Computed values

compound & space group & system & method & electron band mass [m_e] \\
\hline
tetragonal ZrHf$_{3}$O$_{8}$ & P$\bar{4}$m2 & - & AM05 & 0.91 \\
β-GaLiO$_{2}$ & - & uniaxial strain ε = -0.5% along [010] & PBEsol & 0.40 \\
cubic GeCO$_{4}$ & F$\bar{4}$3m & - & LAK & 0.50 \\
tetragonal NbLaO$_{4}$ & P$\bar{4}$m2 & cell parameters taken from YNbO$_{4}$ & r²SCAN & 0.80 \\